First-principles data

short-circuited IrO₂(100)/HfO₂(001)/IrO₂(100) capacitor with a polar Pca2_1 film and O-terminated electrodes, 8 cation planes thick, rutile IrO2 strained to fit the film, abrupt single-domain model, polarization counted from cubic fluorite, polarized from bottom to top, with one O moved from the film's outermost layer into the electrode at the top interface, one per 79 Å², neutral cell by PBEsol on r²SCAN+rVV10 geometries (remark: the same calculation in r2SCAN+rVV10 missed its lab check; the electrode is strained by up to 5.1%; the film became distorted at an interface) => energy to transfer that O atom into the electrode 5.82 eV
P42/nmc tetragonal ZrO₂ containing 6.25% calcium and 6.25% molybdenum on the metal sites, fully relaxed, single Zr₂₈Ca₂Mo₂O₆₄ SQS by DFT (PBEsol) (remark: not checked against measurements; the tetragonal cell is distorted, and is tetragonal only on average) => average high-frequency dielectric constant ε_∞ 5.59
HCHO adsorbed on Ru(0001) precovered with 2,4-dimethylpentadienyl at 1.3 per nm², 1.59 nm² cell, dmpd: 2,4-dimethylpentadienyl by optB88-vdW//rev-vdW-DF2 (remark: the same calculation in rev-vdW-DF2 missed its lab check on clean surfaces; the clean surface's cell may differ in width) => adsorption energy difference from the bare surface (positive if weaker) -0.13 eV
monoclinic ZrO₂, space group P21/c, with La on 12.5% and W on 6.25% of cation sites, fully relaxed, single Zr₂₆La₄W₂O₆₄ SQS by r²SCAN+rVV10 (remark: the monoclinic phase is strongly distorted) => mass density ρ 6.114 g/cm³, ω_eff of the polar phonons 267 cm⁻¹